Boltzmann equation in r2SCAN+rVV10 gives S₂Sn₂Te in Ama2 a share of the lattice thermal conductivity that is tunnelling between modes at 300 K by the Boltzmann equation in r2SCAN of 26.32 % and a mean width of the phonons, as a share of their frequency, at 300 K by the Boltzmann equation in r2SCAN of 7.32 %. Boltzmann equation in r2SCAN predicts that MnAl2O4 spinel in Fd-3m has a share of the lattice thermal conductivity that is tunnelling between modes at 300 K by the Boltzmann equation in r2SCAN of 4.04 % and a mean width of the phonons, as a share of their frequency, in r2SCAN at 300 K of 1.1 %. Boltzmann equation in r2SCAN gives orthorhombic holmium chromite a share of the lattice thermal conductivity that is tunnelling between modes at 300 K by the Boltzmann equation in r2SCAN of 3.62 % and a mean width of the phonons, as a share of their frequency, at 300 K by the Boltzmann equation in r2SCAN of 1.43 %. Boltzmann equation in r2SCAN+rVV10 predicts that Sr4GeI4 in C2/m has a share of the lattice thermal conductivity that is tunnelling between modes at 300 K by the Boltzmann equation in r2SCAN of 6.68 %, a ratio of the best direction's lattice thermal conductivity to the worst's at 300 K by the Boltzmann equation in r2SCAN of 2.10, a lattice thermal conductivity in its worst direction at 300 K by the Boltzmann equation in r2SCAN of 0.75 W/(m K), a mean width of the phonons, as a share of their frequency, at 300 K by the Boltzmann equation in r2SCAN of 2.27 % and a mean lattice thermal conductivity in r2SCAN with dispersion forces at 300 K of 1.21 W/(m K). Boltzmann equation in r2SCAN gives orthorhombic perovskite scandium aluminate a share of the lattice thermal conductivity that is tunnelling between modes at 300 K by the Boltzmann equation in r2SCAN of 5.52 %, a ratio of the best direction's lattice thermal conductivity to the worst's at 300 K by the Boltzmann equation in r2SCAN of 1.16, a lattice thermal conductivity in its worst direction at 300 K by the Boltzmann equation in r2SCAN of 10.87 W/(m K), a mean width of the phonons, as a share of their frequency, in r2SCAN at 300 K of 1.2 % and a mean lattice thermal conductivity at 300 K by the Boltzmann equation in r2SCAN of 11.74 W/(m K). Boltzmann equation in r2SCAN+rVV10 gives AgCuSe₂ in C2/m a share of the lattice thermal conductivity that is tunnelling between modes at 300 K by the Boltzmann equation in r2SCAN of 6.00 % and a mean width of the phonons, as a share of their frequency, at 300 K by the Boltzmann equation in r2SCAN of 3.50 %. Boltzmann equation in r2SCAN+rVV10 predicts that MgCd2ZnTe4 in I-4 has a share of the lattice thermal conductivity that is tunnelling between modes at 300 K by the Boltzmann equation in r2SCAN of 1.55 %, a ratio of the best direction's lattice thermal conductivity to the worst's at 300 K by the Boltzmann equation in r2SCAN of 1.09, a lattice thermal conductivity in its worst direction at 300 K by the Boltzmann equation in r2SCAN of 4.43 W/(m K), a mean width of the phonons, as a share of their frequency, at 300 K by the Boltzmann equation in r2SCAN of 1.47 % and a mean lattice thermal conductivity at 300 K by the Boltzmann equation in r2SCAN of 4.71 W/(m K). Boltzmann equation in r2SCAN predicts that As₄BeHgSi₂ in I-4 has a share of the lattice thermal conductivity that is tunnelling between modes at 300 K by the Boltzmann equation in r2SCAN of 0.71 %, a ratio of the best direction's lattice thermal conductivity to the worst's at 300 K by the Boltzmann equation in r2SCAN of 1.27, a lattice thermal conductivity in its worst direction at 300 K by the Boltzmann equation in r2SCAN of 7.68 W/(m K), a mean width of the phonons, as a share of their frequency, at 300 K by the Boltzmann equation in r2SCAN of 0.78 % and a mean lattice thermal conductivity in r2SCAN at 300 K of 9.04 W/(m K). Boltzmann equation in r2SCAN gives Zn2InPN4 in Pmn21 a share of the lattice thermal conductivity that is tunnelling between modes at 300 K by the Boltzmann equation in r2SCAN of 0.53 %, a ratio of the best direction's lattice thermal conductivity to the worst's at 300 K by the Boltzmann equation in r2SCAN of 1.33, a lattice thermal conductivity in its worst direction at 300 K by the Boltzmann equation in r2SCAN of 23.59 W/(m K), a mean width of the phonons, as a share of their frequency, at 300 K by the Boltzmann equation in r2SCAN of 0.91 % and a mean lattice thermal conductivity in r2SCAN at 300 K of 28.8 W/(m K). Boltzmann equation in r2SCAN predicts that ordered MgSe₀.₅S₀.₅ in P-4m2 has a share of the lattice thermal conductivity that is tunnelling between modes at 300 K by the Boltzmann equation in r2SCAN of 0.32 %, a ratio of the best direction's lattice thermal conductivity to the worst's at 300 K by the Boltzmann equation in r2SCAN of 1.29, a lattice thermal conductivity in its worst direction at 300 K by the Boltzmann equation in r2SCAN of 17.10 W/(m K), a mean width of the phonons, as a share of their frequency, in r2SCAN at 300 K of 0.7 % and a mean lattice thermal conductivity at 300 K by the Boltzmann equation in r2SCAN of 20.39 W/(m K). Boltzmann equation in r2SCAN predicts that ordered AgGa₀.₅Al₀.₅S₂ in I-4 has a share of the lattice thermal conductivity that is tunnelling between modes at 300 K by the Boltzmann equation in r2SCAN of 12.89 %, a ratio of the best direction's lattice thermal conductivity to the worst's at 300 K by the Boltzmann equation in r2SCAN of 1.28, a lattice thermal conductivity in its worst direction at 300 K by the Boltzmann equation in r2SCAN of 0.82 W/(m K), a mean width of the phonons, as a share of their frequency, at 300 K by the Boltzmann equation in r2SCAN of 3.79 % and a mean lattice thermal conductivity in r2SCAN at 300 K of 0.965 W/(m K). Boltzmann equation in r2SCAN predicts that LiGaGeO4 in Imma has a share of the lattice thermal conductivity that is tunnelling between modes at 300 K by the Boltzmann equation in r2SCAN of 2.55 %, a ratio of the best direction's lattice thermal conductivity to the worst's at 300 K by the Boltzmann equation in r2SCAN of 1.25, a lattice thermal conductivity in its worst direction at 300 K by the Boltzmann equation in r2SCAN of 16.93 W/(m K), a mean width of the phonons, as a share of their frequency, at 300 K by the Boltzmann equation in r2SCAN of 1.36 % and a mean lattice thermal conductivity in r2SCAN at 300 K of 18.7 W/(m K).